trigonal ordered Hg0.5Zn0.5S0.5Se0.5 in P3m1, trigonal, +2% (0001) biaxial strain
functional: AM05
energy relative to the unstrained structure: 5.256 meV atom⁻¹
average in-plane stress (tensile positive): 1.756 GPa

half-Heusler MgPtSb in F-43m, cubic, +1% (110) biaxial strain
functional: PET-OMat-S (machine-learned potential)
mean atomic volume: 21.6 Å³ per atom

tetragonal Co5Al4Ge in P4/mmm, tetragonal
functional: PBEsol
net spin moment: 0.12 μ_B/atom

hexagonal CuHfSn in P63mc, hexagonal
functional: WC
calculated energy band gap: 0.00 eV

SrZrF6 in Fm-3m
functional: PET-MAD-S 1.6 (machine-learned potential)
remark: without LO-TO splitting
top zone-centre optical mode: 614 1/cm

orthorhombic MnGa in Cmcm, orthorhombic, [100], [010] shear strain component = +1.2%
functional: PET-OMat-S (machine-learned potential)
energy relative to the unstrained structure: -0.029 meV atom⁻¹
tangential stress: -0.053 GPa

Nb3Mo2Rh in P4/mmm
functional: PBEsol
electron-phonon resistivity at 300 K: 23.4 μΩ·cm

tetragonal MgLiCuSnSe4 in I-4, tetragonal
functional: MS1
calculated energy band gap: 0.83 eV

tetragonal SrNi2Si2N in I4/mmm, tetragonal, uniaxially strained by +3% along [100]
functional: MACE-MPA-0 (machine-learned potential)
remark: without LO-TO splitting
top zone-centre optical mode: 715 1/cm

Ca3AlGa2Si2TaO14 in C2
functional: PBE0
mean atomic volume: 12.2 Å³ per atom

orthorhombic ordered Ta0.5Nb0.5Co2B2 in Cmmm, orthorhombic
functional: r2SCAN
mean atomic volume: 9.5 Å³ per atom

D019 Fe3Ga in P63/mmc, hexagonal, uniaxially strained by -0.8% along [0001]
functional: HSE06
calculated energy band gap: 0.00 eV

Cs2TeI4 in I4/mmm
functional: HSE06
mean atomic volume: 55.6 Å³ per atom

orthorhombic Sr2Au2ZnSi5 in Amm2, orthorhombic, uniaxially strained by +0.5% along [100]
functional: r2SCAN
remark: without LO-TO splitting
top zone-centre optical mode: 351 1/cm

Ca2MgS3 in Cc
functional: r2SCAN-L
mean atomic volume: 27.5 Å³ per atom

hexagonal TaRu7 in P-6m2, hexagonal
functional: r2SCAN+D3(BJ)
electronic DOS in a window of about ±0.2 eV centered on the Fermi energy: 0.826 states/eV per atom